First-principles data

Calculations on a (010)-oriented magnesium tetraphosphide surface (space group P2$_1$/c, no. 14) (outermost layer P, subsurface P, from the bulk band edges) with r²SCAN yield an electron affinity (EA) of 4.42 eV. Calculations on a (101)-oriented AgCuGa$_2$Se$_4$ surface (space group I-4, no. 82) (outermost layer Ag, subsurface Se and Cu, from the bulk band edges) with HSE06 yield an electron affinity (EA) of 4.29 eV. With r²SCAN, we obtain for a (100)-oriented Sm$_3$InS$_6$ surface (space group Pnnm, no. 58) (outermost layer half a layer of S, subsurface S, from the bulk band edges) (remark: 4f levels left out) an electron affinity (EA) of 4.78 eV. With r²SCAN, we obtain for the (010) surface of Ti(CO3)2 (space group P21/c) (ending in 2 O over C, from the bulk band edges) an electron affinity (EA) of 6.39 eV. Calculations on a (010)-oriented tin hexathiohypodiphosphate surface (space group Pc, no. 7) (outermost layer half a layer of S, subsurface half a layer of S and SnP, from the bulk band edges) with r²SCAN yield an electron affinity (EA) of 3.75 eV. With HSE06, we obtain for a (001)-oriented Al$_2$SnTe surface (space group I-42d, no. 122) (outermost layer half a layer of Al, subsurface SnTe, from the bulk band edges) an electron affinity (EA) of 3.84 eV. With HSE06, we obtain for a (0001)-oriented Ge$_3$As$_2$Se$_6$ surface (space group R-3m, no. 166) (outermost layer Se, subsurface As, from the bulk band edges) an electron affinity (EA) of 4.27 eV. With HSE06, we obtain for a (10-10)-oriented BaAg$_2$MgV$_2$O$_8$ surface (space group P-3, no. 147) (outermost layer O (out of AgVO$_2$), subsurface AgVO (out of AgVO$_2$) and O, from the bulk band edges) an electron affinity (EA) of 3.40 eV. Calculations on a (100)-oriented perovskite TlCrO$_3$ surface (outermost layer 2 O, subsurface TlO, from the bulk band edges) with r²SCAN+U yield an electron affinity (EA) of 5.41 eV. Calculations on a (10-1)-oriented Mg$_5$CdO$_6$ surface (space group C2/m, no. 12) (outermost layer O, subsurface Mg$_5$CdO$_4$, from the bulk band edges) with r²SCAN yield an electron affinity (EA) of 1.27 eV. With HSE06, we obtain for the (100) surface of MgSc2O4 (space group Fd-3m) (ending in half a plane of Mg over Sc2O4, from the bulk band edges) an electron affinity (EA) of 1.13 eV. Calculations on a (10-10)-oriented hexagonal chromium disilicide surface (outermost layer Cr, subsurface 2 Si, from the bulk band edges) with HSE06 yield an electron affinity (EA) of 2.61 eV. Calculations on the (100) surface of NiNb2O6 (space group P42/mnm) (ending in 3 O over NiNb2, from the bulk band edges) with r²SCAN+U yield an electron affinity (EA) of 5.50 eV. Calculations on the (110) surface of CuCd2GaSe4 (space group I-42m) (ending in CuGaSe2 over Cd2Se2, from the bulk band edges) with r²SCAN+rVV10 yield an electron affinity (EA) of 4.82 eV. Calculations on a (20-1)-oriented Rb$_2$GeS$_3$ surface (space group C2/m, no. 12) (outermost layer Rb, subsurface S, from the bulk band edges) with HSE06 yield an electron affinity (EA) of 1.72 eV. Calculations on a (001)-oriented CaBiVO$_5$ surface (space group Pbca, no. 61) (outermost layer O, subsurface O, from the bulk band edges) with r²SCAN yield an electron affinity (EA) of 3.52 eV.